We ran N12 on orthorhombic La₂Pt₃HfGe₄ (C222) and found that its density of states within about 0.4 eV of the Fermi level is 0.421 states/eV per atom.

When Br-site Se (Se_Br) (next to 3 Mn) in rhombohedral MnFeBr₄ (R3̄m) (1/16 substitution) is calculated with r²SCAN+rVV10 (remark: doubtful: the cells may be in different spin or electronic states, so their differences needn't come from the stated change), the density of states within about 0.4 eV of the Fermi level is 0.390 states/eV per atom.

When Co-site Ga (Ga_Co) in orthorhombic CoPtGeSi (Pmc2₁) (1/8 substitution) is calculated with rev-vdW-DF2, the density of states within about 0.4 eV of the Fermi level is 0.308 states/eV per atom.

We ran r²SCAN on the neutral Rh vacancy (V_Rh) in trigonal La₂RhPtP₂ (P3m1) (54 atoms per supercell) and found that its density of states within about 0.4 eV of the Fermi level is 0.373 states/eV per atom.

When Si-site Ni (Ni_Si) in hexagonal Nb₅Si₃ (P6₃/mcm) (1/12 substitution) is calculated with optPBE-vdW, the density of states within about 0.4 eV of the Fermi level is 0.711 states/eV per atom.

When Ca2IrRhZn4 (Amm2) is calculated with r²SCAN, the density of states within about 0.4 eV of the Fermi level is 0.413 states/eV per atom.

When Fe-site Mo (Mo_Fe) in hexagonal MnFe (P6̄m2) (1/18 substitution) is calculated with r²SCAN+rVV10, the density of states within about 0.4 eV of the Fermi level is 1.147 states/eV per atom.

When tetragonal Y₂NiAl₈ (P4/mmm) is calculated with r²SCAN, the density of states within about 0.4 eV of the Fermi level is 0.289 states/eV per atom.